First-principles data

Compound; Space group; Case; Functional; Remark; Result
ordered Hf0.5Zr0.5O2; Pc, monoclinic; hafnium-site antimony, spin state with total moment 1 μB for defect charge -2 and 0 μB for defect charge -3, metastable form of the defect at charge -2; r2SCAN; "one charge is never the lowest (negative U); the same atoms are lower as another defect; the host also self-traps holes; such energies were too low in their lab check"; vertical emission energy if radiative (hole capture at charge -3) 2.79 eV
beta-gallium(III) oxide; -; gallium-site osmium, Ga site, CN = 6 (O), d_avg = 2.00 Å, M = 3 μB (q = +2), 2 μB (q = +1); DD-r2SCAN; such values missed their lab check; "vertical emission energy if radiative (electron capture at charge +2) 2.09 eV; vertical photoionization energy (electron release from charge +1) 3.94 eV"
4H-silicon carbide; P6_3mc, hexagonal; complex of silicon-site vanadium and a carbon vacancy defect, on the hexagonal site of C and the quasi-cubic site of Si, magnetic moment 0 μB at charge -1 and 1 μB at charge -2, metastable configuration at charge -1; DD-r2SCAN; "may be a broken-symmetry spin state; such values missed their lab check"; "vertical emission energy if radiative (electron capture at charge -1) 0.64 eV; vertical photoionization energy (electron release from charge -2) 1.51 eV; vertical emission energy if radiative (hole capture at charge -2) 1.99 eV; vertical photoionization energy (hole release from charge -1) 2.87 eV"
monoclinic hafnia; -; complex of hafnium-site tungsten and an oxygen vacancy defect, O site in a shell of 3 Hf, mean radius 2.08 Å, charge states 0 and -1 with net moments of 2 μB and 3 μB respectively, the 0 state being metastable; r2SCAN; "the host also self-traps holes; such energies were too low in their lab check"; "vertical emission energy if radiative (hole capture at charge -1) 2.59 eV; vertical photoionization energy (hole release from charge 0) 4.46 eV"